{"compound": "indium monotelluride-II", "system": "Ir on the In site (Ir_In), site fraction 1/16", "method": "HSE", "remark": "doubtful: it includes the strain energy of another functional's geometry", "substitution energy [eV]": 0.4}
{"compound": "intermetallic CoPt5Ni4 (110) surface", "space_group": "#123", "system": "film thickness 3.8 Å", "method": "GGA-PBEsol", "E_vac − E_F [eV]": 5.5}